Simulation summary

compound, system, method, remark, result
"a-Si2N2O (NH2: 1.7 nm⁻², OH: 3.4 nm⁻², NH: 3.4 nm⁻²)", "full inhibitor layer of butanethiol (bound by BuSH + NH2* → C4H9S* + NH3), 1.18 nm² cell, 1.7 molecules per nm²", r2SCAN+rVV10, another form might fill its gaps; one patch of a glass that a learned potential made; the slab has a lower form; this layer may not form, mean interatomic distance of the S-Si bonds to the surface 2.10 Å; mean fragment charge (Bader) for the largest adsorbed piece of a molecule -0.70 e; Δμ per cell vs. the uninhibited surface (positive for positive end outward) -0.23 e Å
cubic diamond (carbon), "As_C–B_C complex, in its lowest form at each charge", DFT-HSE06, -, "defect relaxation volume for q = 0 12.2 Å3; slope of the defect formation energy versus biaxial strain in the (001) plane (tensile positive) for charge state 0 -633 meV/%; strain derivative of the defect formation energy for uniaxial stress along [110] (tensile strain positive), charge state 0, minimum over defect orientations -315 meV/%; rate of change of the formation energy with uniaxial-stress tensile strain along [110], q = 0, highest value over orientations -312 meV/%"
electron-impact ion-pair formation from gas-phase SbHF2 giving SbHF⁺ and F⁻, -, PBE0-D3(BJ)//ωB97X-D3(BJ), not checked against measurements, thermochemical onset at 0 K 10.02 eV
amorphous indium gallium oxide (1:5 In:Ga) with one O replaced by N, "at an O site originally bonded to Ga at 1.83 Å, Ga at 1.85 Å, In at 2.13 Å, Fermi level at the conduction band minimum, against ½N2 and ½O2", DFT-r2SCAN, "a learned potential made the glass; not checked against measurements, and a related check on crystals missed; a single hole may be bound too weakly; one site in one model", formation energy in charge state 0 4.55 eV
"F-substituted In2O3 (Ia-3, 2.08% of O atoms replaced, dopant density 9.5×10²⁰ cm⁻³)", "periodic array of neutral dopants, at the undoped r2SCAN lattice, no spin-orbit coupling", LAK on r2SCAN geometries, not checked against measurements, band velocity at the Fermi surface normalized to the undoped band's (corrected for the dopant array's band folding) 0.99; spectral weight of the unfolded band at the Fermi surface 98 %; F character of the band at the Fermi surface 0.5 %; percentage contribution of the replaced atom to the undoped band at the Fermi level 0.9 %
reaction 3/2 RuSi(s) + Ru(tmm)(CO)3(g) → 3/2 SiO2(s) + 5/2 Ru(s) + 11/2 C(s) + 3/2 CH4(g), tmm: trimethylenemethane, r2SCAN+rVV10//rev-vdW-DF2, "this method missed its lab check, putting depositions too far uphill", electronic energy of reaction -9.46 eV; Gibbs free energy of reaction at 200 °C and 1 bar partial pressure of each gas -8.97 eV; Gibbs free energy of reaction at 300 °C and 1 bar partial pressure of each gas -8.88 eV; Gibbs free energy of reaction at 400 °C and 1 bar partial pressure of each gas -8.77 eV
polar orthorhombic (Pca21) ZrO2 with Sc on 3.12% of the cation sites and F on 1.56% of the anion sites, "stress-free, one quasi-random Zr31ScO63F cell, uniform polarization reversal with the polar and spacer layers swapping roles", HSE06 on r2SCAN+rVV10 geometries, another path to the same state is lower, calculated bandgap energy (at the transition state) 6.19 eV
the gas-phase ion-pair formation e⁻ + GaF3(SMe2) → GaF3⁻ + Me2S⁺ + e⁻, -, B2GP-PLYP-D3(BJ)//ωB97X-D3(BJ), not checked against measurements, thermochemical onset at 0 K 8.09 eV